Simulation summary

Q: What does HSEsol give for a sheet of NiO2 (P63mc) (3 layers)?
A: The calculated band gap is 2.7 eV.

Q: What does HSE06+D3 give for a 2D form of TiHf<sub>2</sub>S<sub>2</sub>Se<sub>4</sub> (C2/m) (1 layer)?
A: The calculated band gap is 1.0 eV.

Task: estimate the HISS result for a (110)-oriented surface of Zn<sub>3</sub>CrZr<sub>4</sub> (P4/mmm) (4.6 Å film).
Answer: calculated band gap 0.0 eV

Task: estimate the r2SCAN meta-GGA result for NiPdCo<sub>4</sub> (P-6m2).
Answer: calculated band gap 0.0 eV

Q: What does r2SCAN meta-GGA give for a (110)-oriented surface of Nb<sub>4</sub>N<sub>5</sub> (I4/m) (19.3 Å film)?
A: The calculated band gap is 0.0 eV.

Q: What does DFT-LDA give for a (100)-oriented surface of Al<sub>2</sub>Ag<sub>2</sub>Ba (I4/mmm) (4.4 Å film)?
A: The calculated band gap is 0.0 eV.

Q: What does r2SCAN meta-GGA give for a (0001)-oriented surface of AcAt<sub>3</sub> (P6<sub>3</sub>/m) (7.4 Å film)?
A: The calculated band gap is 2.5 eV.

Task: estimate the r2SCAN meta-GGA result for a (100)-oriented surface of FeCuSr<sub>2</sub>O<sub>3</sub>S (P4/nmm) (9.6 Å film) (remark: doubtful: a reported test of magnetic order or of stability may not show what is said of it).
Answer: calculated band gap 0.0 eV

Q: What does vdW-DF3-opt2 give for a (100)-oriented surface of ZnPt<sub>2</sub>TiLa (I-4m2) (8.1 Å film)?
A: The calculated band gap is 0.0 eV.

Q: What does HSE06 hybrid DFT give for a (101)-oriented surface of CuAg<sub>4</sub> (P4/mmm) (8.4 Å film)?
A: The calculated band gap is 0.0 eV.

Q: What does DFT (PBEsol) give for a (100)-oriented surface of SnGaCu<sub>2</sub>La (P4/nmm) (10.9 Å film)?
A: The calculated band gap is 0.0 eV.

Task: estimate the HSE06 hybrid DFT result for Ra2Si (Fm-3m) (remark: doubtful: the gap is so narrow that the bands may be crossed or inverted).
Answer: calculated band gap 0.1 eV

Task: estimate the DFT (PBEsol) result for a (010)-oriented surface of Pt<sub>3</sub>Mn<sub>2</sub>Ti (Cmmm) (5.9 Å film) (remark: not the ground state).
Answer: calculated band gap 0.0 eV

Q: What does DFT-LDA give for Ag<sub>3</sub>LiK<sub>4</sub>Se<sub>4</sub> (I-42m)?
A: The calculated band gap is 0.8 eV.

Task: estimate the sX-LDA result for the (100) surface of Cd2HgS2Te (I-4m2) (4.3 Å film).
Answer: calculated band gap 1.7 eV

Task: estimate the HISS result for a 2D form of SnHf<sub>3</sub>S<sub>8</sub> (P2/m) (1 layer).
Answer: calculated band gap 2.2 eV